1. Sc3Zn2Ga (space group P-3m1): r²SCAN volume 19 Å³/atom
2. Sc-Ir-Co compound Sc3Ir2Co (space group P-3m1, trigonal): GGA-PBEsol volume 16 Å³/atom
3. Ge5SiTaTi2 (space group C2, monoclinic): GGA-PBEsol volume 15 Å³/atom
4. Nb2VCr (space group C2): PET-OMat-S (machine-learned potential) (remark: doubtful) volume 15 Å³/atom
5. SSb2Se2 (space group C2/m, monoclinic): r2SCAN+D4 volume 26 Å³/atom
6. Mn-Co-Ni compound Mn2CoNi (space group I-4m2, tetragonal): PET-OMat-S (machine-learned potential) volume 11 Å³/atom
7. ordered Ba0.5Sr0.5SnZnSb2 (space group Cm, monoclinic): GGA-PBEsol volume 29 Å³/atom
8. Cu-In-Sn-Bi compound Cu4In2SnBi (space group Pmm2, orthorhombic): GGA-PBEsol volume 19 Å³/atom